compound  symmetry  system  method  remark  result
Zr5Hf4Mg  No. 123  neutral nitrogen interstitial, 40-atom supercell, elemental reference states  MACE-MPA-0 (machine-learned potential)  -  energy of formation -3.80 eV
CuO  P42/mmc  -  SG4  -  DOS within ~0.4 eV of EF 0.574 states/eV per atom
MoW4Ta2  No. 8  neutral tantalum on the tungsten site (site 1 of 4), cell size N_atoms = 28  PBEsol  -  DOS within ~0.4 eV of EF 0.467 states/eV per atom
double perovskite ZnUBa2O6  -  -  HSE06  -  theoretical width of the largest electronic gap close to EF 3.727 eV; theoretical highest occupied to lowest unoccupied eigenvalue gap 3.727 eV
In2PSb  P21/m  (001) surface, 10.8 Å film  MS0  -  vacuum work function 4.11 eV
W3ZrHf2C6  No. 12  neutral tungsten vacancy (site 2 of 2), 24-atom supercell, elemental reference states  HSE06  doubtful: it includes the strain energy of another functional's geometry  energy of formation 4.10 eV
ScTiAl6  P4/mmm  neutral Sc-on-Al antisite (next to 8 Al and 4 Ti), 32-atom cell  PBEsol+DMFT  -  highest long-lived on-site d-electron moment in the paramagnetic (PM) phase 0.152 μ_B; largest instantaneous d-shell magnetic moment 1.655 μ_B
fluorite-type RaF2 (3 1 1) surface  -  film 9.5 angstroms in thickness  r2SCAN  -  EA 0.88 eV
GaIn4P4As (1 0 0) surface  No. 119  film 6.2 angstroms in thickness  PBEsol  -  mean NN distance 2.496 angstrom; vertical distance between the film's topmost and bottommost nuclei 4.822 angstrom; separation of the closest pair of atoms 2.361 angstrom
Zn3Cd2Se2Te3  No. 8  -  r²SCAN+D3(BJ)  -  reciprocal of the direction-averaged inverse hole effective mass 0.247 m_0
Pt2MoSi3  No. 26  nickel replacing platinum (10-fold site), substituted fraction x = 1/8  r²SCAN+rVV10  -  DOS within ~0.4 eV of EF 0.217 states/eV per atom
Mg2CaAsSb  No. 156  neutral calcium on the magnesium site (4-fold site), cell size N_atoms = 45  LAK  -  theoretical width of the largest electronic gap close to EF 1.510 eV; theoretical highest occupied to lowest unoccupied eigenvalue gap 1.510 eV
Sr2BaO  No. 227  neutral strontium vacancy, 32-atom supercell, elemental reference states  r2SCAN  doubtful  energy of formation 0.12 eV
SnNi2LaP  -  thin film exposing the (100) face, ~11 Å thick, indexed on the ordered crystal's axes  WC  -  DOS within ~0.2 eV of EF 0.662 states/eV per atom
gamma-InSe  R3m  sheet, 2 layers  rVV10  -  ionization potential 5.74 eV
In4BaGe2  No. 136  arsenic replacing germanium, substituted fraction x = 1/8  r2SCAN  -  a-axis lattice constant 9.259 angstrom; lattice parameter c 4.444 angstrom; doped-site bond distance d_avg, averaged over the 6 nearest neighbours 3.012 angstrom; volume change per atom 0.289 %
In2Ba4O  No. 11  sulfur replacing oxygen, substituted fraction x = 1/4  HSE06  -  DOS within ~0.4 eV of EF 0.581 states/eV per atom
Pd3RhCa4  No. 123  neutral palladium vacancy (site 3 of 3), cell size N_atoms = 32  PBEsol  -  DOS within ~0.4 eV of EF 0.404 states/eV per atom
AgRaLiAs2  No. 119  -  r2SCAN  -  a-axis lattice constant 4.682 angstrom; lattice parameter c 10.82 angstrom
Al2Ge2O7  No. 11  neutral germanium vacancy (site 1 of 2), cell size N_atoms = 44  LDA  doubtful: the run may have ended in a false, metastable or unconverged electronic or spin state  total spin moment ms of the cell 0.000 μ_B; maximum local spin moment 0.000 μ_B
Al3Ag4 (1 0 0) surface  No. 12  film 11.0 angstroms in thickness  HSE12s  -  theoretical energy band gap 0.00 eV
CuY8Se7  No. 139  sulfur replacing selenium (site 2 of 2), substituted fraction x = 1/14  PBEsol  -  DOS within ~0.4 eV of EF 0.474 states/eV per atom
AuTa  -  thin film exposing the (101) face, thickness ≈ 12 Å, indexed as {111} in the underlying cubic cell  r2SCAN  -  vacuum work function 4.71 eV
Sn3Si13  No. 8  neutral silicon vacancy (site 12 of 13), Si-rich limit, 48-atom supercell  PBEsol  doubtful: a label or description may not fit the structure that was computed  energy of formation 0.94 eV
NbTi2C2N  No. 107  neutral titanium vacancy (next to 2 C and 4 N), 30-atom supercell, elemental reference states  PET-OMat-S (machine-learned potential)  -  energy of formation 4.46 eV
MgSrGe  No. 62  antimony replacing germanium, substituted fraction x = 1/8  LAK  doubtful: it includes the strain energy of another functional's geometry  ΔE_sub -0.35 eV
Ga2Mg2S2Se3  No. 164  2D sheet, layer number N = 1  HSE06+D3  -  theoretical smallest direct gap 1.881 eV
TiTaZnC  -  (11-20) film, about 9 Å thick (on the ordered crystal's own axes), with Hf for the outermost Ti  MS-B86bl  -  DOS within ~0.2 eV of EF 0.524 states/eV per atom
FeMoV2 (1 1 0) surface  No. 225  film 6.2 angstroms in thickness  r2SCAN  -  mean NN distance 2.481 angstrom; vertical distance between the film's topmost and bottommost nuclei 4.193 angstrom; separation of the closest pair of atoms 2.429 angstrom
AlTl2NaF6 (1 1 0) surface  No. 225  film 8.8 angstroms in thickness  PET-MAD-S 1.6 (machine-learned potential)  -  surface energy 0.43 J/m2
Ba2Nb5O9  P4/mmm  Na substituting for Ba, 1 in 4  r2SCAN  -  DOS within ~0.4 eV of EF 0.171 states/eV per atom
AlNiRhY2 (1 0 0) surface  No. 44  film 6.2 angstroms in thickness  r²SCAN+rVV10  -  surface energy 1.64 J/m2